DFT results

LDA gives SrOBr in C2/m (remark: doubtful: it relaxed to a cell whose proportions differ from the given one's by over 8%) a lowest Γ-point phonon frequency excluding acoustic modes (imaginary reported as negative) of 62.73 cm⁻¹.
HSE06 gives Rb$_2$NbF$_4$ in I4/mmm (remark: doubtful: it relaxed to a cell whose proportions differ from the given one's by over 8%) a lowest Γ-point phonon frequency excluding acoustic modes (imaginary reported as negative) of -84.14 cm⁻¹.
GGA-PBEsol gives KTl$_2$InF$_4$ in Pm a lowest Γ-point phonon frequency excluding acoustic modes (imaginary reported as negative) of -90.75 cm⁻¹, a relative permittivity ε$_r$ (electronic contribution, averaged over directions) of 4.360 and a mean long-wavelength refractive index of 2.088.
PET-MAD-S 1.6 (machine-learned potential) gives TiS$_2$ in Pbca a lowest Γ-point phonon frequency excluding acoustic modes (imaginary reported as negative) of 88.57 cm⁻¹.
AM05 predicts that BaAuPb$_3$ in I4mm has a lowest Γ-point phonon frequency excluding acoustic modes (imaginary reported as negative) of 29.29 cm⁻¹.
MACE-MPA-0 (machine-learned potential) gives PtTe in R3m a lowest Γ-point phonon frequency excluding acoustic modes (imaginary reported as negative) of 59.78 cm⁻¹.
GGA-PBEsol predicts that BaMgPt2Zn in I-4m2 has a lowest Γ-point phonon frequency excluding acoustic modes (imaginary reported as negative) of 76.09 cm⁻¹, a ρ$_{ab}$ (phonon-limited, 300 K) of 19.01 μΩ-cm, a phonon-limited electrical resistivity ρ$_c$ at 300 K of 17.36 μΩ-cm, an electron-phonon coupling constant λ of 0.245 and an electronic mean free path ℓ at 300 K of 11.84 nm.
PET-MAD-S 1.6 (machine-learned potential) gives IrCu$_8$ in I4/mmm a lowest Γ-point phonon frequency excluding acoustic modes (imaginary reported as negative) of 119.0 cm⁻¹.
PET-MAD-S 1.6 (machine-learned potential) gives CsIn$_2$ClBr$_2$ in I4/mmm a lowest Γ-point phonon frequency excluding acoustic modes (imaginary reported as negative) of -44.55 cm⁻¹.
r²SCAN predicts that W$_3$Si$_4$ in I4/mmm (under +2.25% shear between [110] and [001]) has a lowest Γ-point phonon frequency excluding acoustic modes (imaginary reported as negative) of 130.5 cm⁻¹.
HSE06 gives Ca$_2$PtAuP$_2$ in P$\bar{6}$m2 a lowest Γ-point phonon frequency excluding acoustic modes (imaginary reported as negative) of 54.84 cm⁻¹.
vdW-DF predicts that MoNi$_2$ in Fd$\bar{3}$m has a lowest Γ-point phonon frequency excluding acoustic modes (imaginary reported as negative) of 67.07 cm⁻¹.